Calculated properties

At the r2SCAN meta-GGA level, Si21.4Y14.3O64.3 glass (remark: a learned potential made the glass) shows a formation energy of -3.264 eV/atom.